With r2SCAN, we obtain for Cd₂MgPbTeSSe₂ (P1) a formation energy of -0.80 eV atom⁻¹. With rMS-RPBEl, we obtain for PtSi₂ (Fm3̄m) a formation energy of -0.44 eV atom⁻¹. With r2SCAN, we obtain for ordered Mg₀.₅Cd₀.₅S (P4̄m2) a formation energy of -1.22 eV atom⁻¹. Calculations on Sn₄AuRu (P4/mmm) with GAM yield a formation energy of -0.03 eV atom⁻¹.